Zn2SSe [P3m1]
functional: PBE
volume: 21.8 A^3/atom

AgPt [P3m1]
functional: PBEsol
calculated density: 16.10 g/cc
mean NN distance: 2.769 angstrom
lattice parameter along the a axis: 2.769 angstrom
lattice constant c: 9.409 angstrom
average nearest-neighbor distance at the 12-coordinate Pt site: 2.802 angstrom

bismuth iron aluminum oxide (Bi2FeAlO6) [R3], under uniaxial strain of +1.2% in the [1-100] direction
functional: HSE06
remark: not the ground state
net magnetization: 0.50 μB per atom

tin germanide (SnGe9) [Imm2]
functional: PBE
remark: doubtful
DOS within ~0.2 eV of E_F: 0.027 states/eV per atom

indium copper oxide (InCu7O4) [P2/m]
functional: PBE
remark: doubtful: it includes the strain energy of another functional's geometry
heat of formation: -0.41 eV/atom

Ta4WTiC6 [C2/m], +2.4% biaxial strain in the (100) plane
functional: PET-MAD-S 1.6 (machine-learned potential)
total energy per atom referenced to zero strain: 15.55 meV/atom
average in-plane stress (tensile positive): 9.579 GPa

Mo2S3Se [P3m1]
functional: optB88-vdW
single-crystal elastic constant C33: 56.39 GPa
single-crystal elastic constant C44: 14.02 GPa
ν_VRH: 0.241

barium calcium hafnium oxide (BaCaHf2O6) [P4mm], P4mm-type order, 67% pairs of dissimilar atoms
functional: optB88-vdW
average electron effective mass: 0.56 m_0

hafnium zirconium oxide (Hf2Zr3O10) [C2/m]
functional: PBEsol
remark: doubtful
hole effective mass m_h* harmonically averaged over directions: 0.707 m_0

zirconium titanium oxide (ZrTiO4) [Cmmm], +0.5% (001) biaxial strain
functional: rigid-ion Morse (force field)
volume: 11.7 A^3/atom

zinc nickel oxide (ZnNi2O4) [Imma]
functional: PBEsol
DOS within ~0.4 eV of E_F: 0.566 states/eV per atom
spin polarization ratio near the Fermi energy: 16.26 %
maximum local spin moment: 0.977 Bohr magnetons

PbAu4GeP4 [Amm2]
functional: vdW-DF2
DOS within ~0.2 eV of E_F: 0.396 states/eV per atom

intermetallic PdAuAgIn [R-3m]
functional: PBEsol
DOS within ~0.2 eV of E_F: 0.310 states/eV per atom

intermetallic PtFeCo3Ni3 [P4mm]
functional: r²SCAN+rVV10
volume: 11.4 A^3/atom

lead hafnium zirconium oxide (Pb3HfZr2O9) [P4/mmm]
functional: SevenNet-l3i5 (machine-learned potential)
heat of formation: -2.43 eV/atom

strontium cobalt molybdenum oxide (Sr5Co2MoO10) [I4/mmm]
functional: PBE+U
calculated E_CBM − E_VBM over the mesh k-points only (may exceed the true E_g, taken as 0 if below 0.1 eV): 0.00 eV